{"compound": "indium gallium oxide (amorphous, 3 In per 1 Ga)", "system": "O atom (bonded to 4 In; 3.40 Å from the defect) at an O vacancy (charge +2; the missing O was bonded to 4 In; nearest metals In at 2.1 Å, In at 2.2 Å, In at 2.4 Å, In at 2.6 Å and In at 3.5 Å)", "method": "LAK on r2SCAN geometries", "remark": "such values missed their lab check; a learned potential made the glass; the structure isn't a minimum in HSE06", "oxygen-17 quadrupolar coupling C_Q [MHz]": -3.27}
{"compound": "indium gallium oxide (amorphous, 1 In per 1 Ga)", "system": "O atom (bonded to 2 In and 1 Ga; 3.04 Å from the defect) at an O vacancy holding one H (charge +1; as H on metal; the missing O was bonded to 1 In and 2 Ga; nearest metals Ga at 1.6 Å, In at 2.1 Å, Ga at 2.1 Å, In at 3.5 Å and Ga at 3.7 Å)", "method": "LAK on r2SCAN geometries", "remark": "such values missed their lab check; a learned potential made the glass", "oxygen-17 quadrupolar coupling C_Q [MHz]": 2.62}
{"compound": "non-crystalline Ga2O3", "system": "O atom (bonded to 3 Ga; 3.42 Å from the defect) at an O vacancy (charge +2; the missing O was bonded to 3 Ga; nearest metals Ga at 2.3 Å, Ga at 2.3 Å, Ga at 2.5 Å, Ga at 3.1 Å and Ga at 3.1 Å)", "method": "r2SCAN", "remark": "such values missed their lab check; a learned potential made the glass", "oxygen-17 quadrupolar coupling C_Q [MHz]": 5.97, "η (EFG)": 0.34}
{"compound": "a-In–Ga–Zn–O with cation ratio In:Ga:Zn = 5:1:6", "system": "O atom (bonded to 2 In and 2 Zn at 1.99 to 2.34 Å), pristine, quenched model 6", "method": "LAK on r2SCAN geometries", "remark": "such values missed their lab check; a learned potential made the glass", "oxygen-17 quadrupolar coupling C_Q [MHz]": -1.93}
{"compound": "a-In–Ga–Zn–O with cation ratio In:Ga:Zn = 5:1:3", "system": "O atom (bonded to 1 In, 1 Ga and 1 Zn at 1.87 to 2.07 Å), pristine, quenched model 5", "method": "r2SCAN with semicore states", "remark": "such values missed their lab check; a learned potential made the glass", "oxygen-17 quadrupolar coupling C_Q [MHz]": 5.18}
{"compound": "a-In–Ga–Zn–O with cation ratio In:Ga:Zn = 3:1:1", "system": "O atom (bonded to 4 In; 3.84 Å from the defect) at an O vacancy (charge 0; the missing O was bonded to 2 In and 2 Zn; nearest metals In at 1.6 Å, In at 1.8 Å, Zn at 2.3 Å, Zn at 2.5 Å and Zn at 3.2 Å)", "method": "r2SCAN", "remark": "such values missed their lab check; a learned potential made the glass; includes a lasting rearrangement of the glass", "oxygen-17 quadrupolar coupling C_Q [MHz]": 4.32, "η (EFG)": 0.49}
{"compound": "gallium zinc oxide (amorphous, 1 Ga per 5 Zn)", "system": "O atom (bonded to 4 Zn at 1.92 to 2.03 Å), pristine, quenched model 3", "method": "LAK on r2SCAN geometries", "remark": "such values missed their lab check; a learned potential made the glass", "oxygen-17 quadrupolar coupling C_Q [MHz]": 1.60}
{"compound": "gallium zinc oxide (amorphous, 1 Ga per 1 Zn)", "system": "O atom (bonded to 1 Ga and 2 Zn; 3.55 Å from the defect) at an O vacancy (charge +2; the missing O was bonded to 2 Ga and 1 Zn; nearest metals Ga at 2.0 Å, Ga at 2.1 Å, Zn at 2.5 Å, Ga at 3.3 Å and Ga at 3.4 Å)", "method": "r2SCAN", "remark": "such values missed their lab check; a learned potential made the glass", "oxygen-17 quadrupolar coupling C_Q [MHz]": 5.04, "η (EFG)": 0.14}
{"compound": "amorphous In-Ga-Zn oxide (In:Ga:Zn = 1:2:1)", "system": "O atom (bonded to 2 In and 2 Ga; 2.92 Å from the defect) at an O vacancy with one H 2.4 Å away (charge -1; as H on metal; the missing O was bonded to 3 Ga; the metals nearest to the vacant site are Ga at 1.4 Å, Zn at 2.0 Å, Ga at 2.3 Å, Zn at 3.0 Å and Ga at 3.2 Å)", "method": "HSE06 on r2SCAN geometries", "remark": "such values missed their lab check; a learned potential made the glass; metals trap two of the electrons, and in HSE06 such forms are almost never as stable as charge +1", "oxygen-17 quadrupolar coupling C_Q [MHz]": 2.37}
{"compound": "a-In–Ga–Zn–O with cation ratio In:Ga:Zn = 1:3:2", "system": "O atom (bonded to 2 In, 1 Ga and 1 Zn; 2.84 Å from the defect) at interstitial H (charge -1; as a hydroxyl; nearest metals Zn at 2.3 Å, Zn at 2.4 Å, Ga at 2.6 Å, In at 2.6 Å and In at 3.0 Å)", "method": "HSE06 on r2SCAN geometries", "remark": "such values missed their lab check; a learned potential made the glass; metals trap two of the electrons, and in HSE06 such forms are almost never as stable as charge +1", "oxygen-17 quadrupolar coupling C_Q [MHz]": 3.06}
{"compound": "amorphous In-Zn oxide (In:Zn = 2:1)", "system": "O atom (bonded to 2 In and 2 Zn at 1.90 to 2.25 Å), defect-free, quenched sample 7", "method": "LAK on r2SCAN geometries", "remark": "such values missed their lab check; a learned potential made the glass", "oxygen-17 quadrupolar coupling C_Q [MHz]": 1.58}
{"compound": "amorphous In-Ga-Zn oxide (In:Ga:Zn = 10:1:1)", "system": "O atom (bonded to 3 In; 3.32 Å from the defect) at an O vacancy with one H 3.1 Å away (charge -1; as H on metal; the missing O was bonded to 4 In; the metals nearest to the vacant site are In at 1.7 Å, In at 1.9 Å, In at 2.2 Å, In at 3.1 Å and In at 3.7 Å)", "method": "r2SCAN", "remark": "such values missed their lab check; a learned potential made the glass; it may ionize in a larger cell; metals trap two of the electrons, and in HSE06 such forms are almost never as stable as charge +1", "oxygen-17 quadrupolar coupling C_Q [MHz]": 4.93, "η (EFG)": 0.83}